Calculated properties

Cu2O(100) with 5.6 bridging OH per nm² (a model of copper's native oxide) versus amorphous SiO2 with 4.1 OH per nm², initial uptake of (2,4-dimethylpentadienyl)(ethylcyclopentadienyl)ruthenium with no inhibitor, precursor at 10 Pa
functional: transition-state theory on HSE06-D3(BJ)//r²SCAN+rVV10 (no better than guessing on published processes)
remark: r2SCAN+rVV10 missed its lab check on sticking probabilities; first steps on ideal surfaces, not a film's selectivity; one patch of a glass that a learned potential made; the slab has a lower form; this approach missed its lab check on selectivity; uptake on SiO2 is rough; uptake on oxidised Cu may be too low
log₁₀ of the uptake-rate ratio of oxidized Cu to SiO<sub>2</sub> at 250 °C: -1.8
log₁₀ of the uptake-rate ratio of oxidized Cu to SiO<sub>2</sub> at 350 °C: -2.6